4H-SiC (P63mc), Ca on Si's site, on the quasi-cubic site of Si, net spin 1 μB at charge -1 and 0 μB at charge -2 by HSE06 (remark: such values missed their lab check) => emission width at 0 K (electron capture at charge -1) 0.40 eV, emission width at 0 K (hole capture at charge -2) 0.34 eV
an isolated pair of neutral Li and Zr atoms, lowest electronic state found, classical scattering by the repulsive part of the potential, Li striking Zr at rest, by laboratory energy by scalar-relativistic r2SCAN (remark: not checked against measurements) => nuclear stopping cross section (at 108 eV) 29.0 eV Å², nuclear stopping cross section (at 323 eV) 43.8 eV Å², nuclear stopping cross section (at 1076 eV) 61.3 eV Å², nuclear stopping cross section (at 3228 eV) 67.7 eV Å²
amorphous Al$_{2}$O$_{3}$ surface with an OH density of 7.2 nm⁻², tetrakis(dimethylamido)hafnium adsorbed on a full inhibitor layer of butylphosphonic acid (bound by BuPO3H2 + OH* → PC4H10O3* + H2O; 5.4 per nm²), less one molecule per cell,, surface cell area 1.11 nm², p = 10 Pa by transition-state theory on r2SCAN+rVV10 (remark: not checked against measurements; one patch of a glass that a learned potential made; the reference layer relaxed to a lower form; the slab has a lower form; with estimated vibrations) => log10 of the equilibrium fractional coverage by the intact molecule, ignoring reactions (250 °C) -7.3
Si2N2O (Cmc21), vacancy of N, in its lowest form at each charge by HSE06 (remark: the same atoms are lower as another defect; the supercell may bias an open shell's anisotropy; not checked against measurements) => transition level above the valence band top at a hydrostatic volume change of -1.5% (0/-1) 3.625 eV, transition level above the valence band top at a hydrostatic volume change of +1.5% (0/-1) 3.538 eV, transition level above the valence band top at +2% biaxial strain in the (001) plane (0/-1) 3.418 eV, transition level above the valence band top at -1% strain under uniaxial stress along [100] (0/-1) 3.615 eV, transition level above the valence band top at +1% strain under uniaxial stress along [100] (0/-1) 3.538 eV
the reaction Mo(C6H6)* + O* → Mo(cyclo[CCHCHCHCHCH])* + OH* on Mo(111) by rev-vdW-DF2 (remark: this method puts whole depositions too far uphill) => reaction energy (each species adsorbed separately) 0.46 eV
CH3CH2C(O)CHCCHC adsorbed on Ir(211) by optB88-vdW//rev-vdW-DF2 (remark: the same calculation in rev-vdW-DF2 missed its lab check) => formation energy (against CH4(g), H2O(g) and H2(g)) 5.68 eV
the reaction Ru(cymene)(chd)* → Ru(cyclo[C(C(CH3)2)CHCHC(CH3)CHCH])(chd)* + H* on Ru(0001) precovered with 3.8 NH per nm², 1.59 nm² cell, chd: 1,3-cyclohexadiene, cymene: p-cymene by harmonic transition-state theory on RPBE//rev-vdW-DF2 (remark: the barrier may be too high, as the path starts above the reactants' lowest state; any barrier to entering the layer is left out; may be too fast, as any rise to the separated fragments isn't counted) => log10 of the reaction probability per collision from the gas (300 °C, if the layer doesn't block it) -26.3
S occupying a single Si vacancy 2.6 Å below the MnP-type RhSi(011) surface with Si termination, axis convention b < a < c by rev-vdW-DF2 (remark: this method missed its lab check on pure metals) => substitution energy (S taken from gaseous H2S minus H2, Si returned to solid Si) 1.42 eV
perovskite YScO3, stress-free, space group Pnma, pseudocubic axes a ≤ b ≤ c by r2SCAN+rVV10 (remark: not checked against measurements; from finite fields, so perhaps 2-3% low) => optical permittivity along a 4.43, optical permittivity along b 4.43, optical permittivity along c 4.20
zinc-blende AlP (F-43m), Mo on Al's site, charge +1, 2 unpaired electrons, no free-carrier scattering, 1e20 defects/cm³ by HSE06 (partly with r2SCAN force constants) + T-matrix and Boltzmann transport (remark: the same calculation in r2SCAN missed its lab check on dopants that give free carriers; the defect's scattering is probably a little low; leaves out scattering by the defect's spin or reorientation) => mean phonon-defect scattering rate from the force-constant change alone (1 THz) 0.050 ns⁻¹, mean phonon-defect scattering rate from the force-constant change alone (1.5 THz) 0.27 ns⁻¹, mean phonon-defect scattering rate from the force-constant change alone (2 THz) 0.96 ns⁻¹, mean phonon-defect scattering rate from the force-constant change alone (3 THz) 6.6 ns⁻¹, mean phonon-defect scattering rate from the force-constant change alone (4 THz) 33 ns⁻¹, mean phonon-defect scattering rate from the force-constant change alone (6 THz) 40 ns⁻¹
hydroxylated monoclinic HfO$_{2}$($\bar{1}$11) surface with 2.3 terminal and 2.3 bridging OH groups per nm², MoO2Cl2 adsorbed, slab cell with a surface area of 1.31 nm² by transition-state theory on optB88-vdW//r2SCAN+rVV10 (remark: not checked against measurements) => Arrhenius activation energy of molecular desorption (250 °C) 1.95 eV, log10 of the rate constant of molecular desorption in s⁻¹ (150 °C) -4.8, log10 of the rate constant of molecular desorption in s⁻¹ (250 °C) -0.3, log10 of the rate constant of molecular desorption in s⁻¹ (350 °C) 2.7, log10 of the rate constant of molecular desorption in s⁻¹ (450 °C) 4.8
H$_{2}$* + Cl* → HCl* + H* on an Si-terminated NiSi$_{2}$(111) slab by rev-vdW-DF2 (remark: not checked against measurements) => reaction energy (each species adsorbed separately) 0.87 eV
gaseous Rh(O2CH)2, name: bis(formato)rhodium by binary-encounter-Bethe (BEB) theory on Hartree-Fock orbitals with an ωB97M-V threshold (remark: not checked against measurements; Hartree-Fock's electronic state may differ from DFT's) => electron-impact ionization rate coefficient (Maxwellian electrons, kT = 2 eV) 1.2e-16 m³/s, electron-impact ionization rate coefficient (Maxwellian electrons, kT = 3 eV) 1.3e-15 m³/s, electron-impact ionization rate coefficient (Maxwellian electrons, kT = 5 eV) 1e-14 m³/s, electron-impact ionization rate coefficient (Maxwellian electrons, kT = 10 eV) 6.7e-14 m³/s
MoCl$_{5}$ on the Si-precovered (16.9 atoms nm⁻²), Si-terminated tetragonal MoSi$_{2}$(112) surface, lateral cell area: 1.24 nm² by rev-vdW-DF2 (remark: the surface itself rearranges; the layer rearranges into a lower form than its reference; the layer has a lower arrangement that the search missed) => shortest bond from adsorbate Mo to surface Si 2.53 Å, shortest bond from adsorbate Cl to surface Si 2.18 Å, longest Mo-Cl bond length within the adsorbate 2.71 Å
In-Ga-Zn oxide (amorphous, 5:1:3 metal atomic ratio), Ga atom (neighbours O at 1.80, 1.84 and 1.91 Å; H at 1.65 Å; nearest metal Zn at 3.15 Å; 1.65 Å from the defect) at an O vacancy holding one H (charge -1; as H on metal; the missing O was bonded to 2 In, 1 Ga and 1 Zn; nearest metals Ga at 2.0 Å, In at 2.2 Å, In at 2.2 Å, Zn at 2.3 Å and In at 3.4 Å) by r2SCAN (remark: not checked against measurements; a learned potential made the glass; it may ionize in a larger cell; metals trap two of the electrons, and in HSE06 such forms are almost never as stable as charge +1; without the cell's charged background, about 0.2 eV higher per unit of positive charge; with the core hole its sign may differ) => initial-state Ga 1s binding-energy shift (relative to its element's mean in the defect-free film) 0.05 eV, initial-state Ga 1s binding-energy shift (relative to the same atom without the defect) -0.14 eV
F on O's site in amorphous In-Ga-Zn oxide (In:Ga:Zn = 2:1:2), at an O site originally bonded to Ga at 1.78 Å, Ga at 1.91 Å, In at 2.15 Å by HSE06 (relaxed in HSE06) (remark: a learned potential made the glass; not checked against measurements; one site in one model; the glass itself moved as HSE06 relaxed it) => transition level below conduction band (+1/-1) -1.14 eV
monoclinic gallia, Cr$_\text{Ga}$ defect, 4i Wyckoff site, 6 O neighbours, mean distance 2.00 Å by r2SCAN => Bader charge of the Cr atom (defect charge +2) 2.21 e, Bader charge of the Cr atom (defect charge +1) 2.10 e, Bader charge of the Cr atom (defect charge 0) 1.89 e
SiOCH model surface of methylated a-SiO$_{2}$ (2.8 Si-CH$_{3}$/nm², 1.4 OH/nm²), H2O adsorbed on a full inhibitor layer of bis(dimethylamino)dimethylsilane (bound by SiMe2(NMe2)2 + H* → SiC4H12N* + C2H7N; 0.7 per nm²), surface cell area 1.45 nm², p = 10 Pa by transition-state theory on r2SCAN+rVV10 (remark: this method missed its lab check on layers' densities and losses; one patch of a glass that a learned potential made; the slab may have a lower form) => log10 of the equilibrium fractional coverage by the intact molecule, ignoring reactions (250 °C) -7.6
gas-phase reaction ZnMe(NEt2) → Zn(NEt2) + Me by CCSD(T)//PBE0-D3(BJ) (remark: the same calculation in ωB97M-V missed its lab check) => bond dissociation enthalpy at 298 K 329.1 kJ/mol
V_O–2H complex in low-density a-InGaZnO$_{4}$ (4.75 g/cm³), E$_{F}$ = E$_{C}$, with ½O$_{2}$ and ½H$_{2}$ as reference states by HSE06 (relaxed in HSE06) (remark: a learned potential made the glass; not checked against measurements) => standard deviation over sites of the formation energy (charge +2) 0.51 eV, standard deviation over sites of the formation energy (charge 0) 0.50 eV
*CH$_{3}$N(CH)CHCH(O)N(CH$_{3}$)CH$_{3}$ → *CH$_{3}$N(C)CHCH(O)N(CH$_{3}$)CH$_{3}$ + *H over Co(0001) by optB88-vdW//rev-vdW-DF2 (remark: the same calculation in rev-vdW-DF2 missed its lab check) => activation barrier from the adsorbed reactant 0.46 eV
pair of neutral Mn and Rb atoms in vacuum, lowest electronic state located, positive if the negative end points away from Rb by scalar-relativistic r2SCAN => dipole moment (0.25 Å apart) 0.76 D, dipole moment (0.3 Å apart) 1.13 D, dipole moment (0.35 Å apart) 2.06 D, dipole moment (0.4 Å apart) 2.22 D, dipole moment (0.45 Å apart) 2.81 D, dipole moment (0.5 Å apart) 3.41 D
wurtzite AlN co-doped with Mg (8.33% of cation sites) and Hf (8.33% of cation sites), 0 GPa, Al$_{40}$Mg$_{4}$Hf$_{4}$N$_{48}$ quasirandom supercell, single configuration by r2SCAN+rVV10 => mean Bader charge of Al 2.50 e, mean Bader charge of Mg 1.69 e, mean Bader charge of Hf 2.33 e, mean Bader charge of N -2.42 e
gas-phase reaction PH2(NEtMe) → PH + HNEtMe by transition-state theory on PBE0-D3(BJ) (remark: not checked against measurements; the products need a change of spin) => log10 of the high-pressure rate constant in s⁻¹ (200 °C) -9.8, log10 of the high-pressure rate constant in s⁻¹ (300 °C) -5.8, log10 of the high-pressure rate constant in s⁻¹ (400 °C) -3.0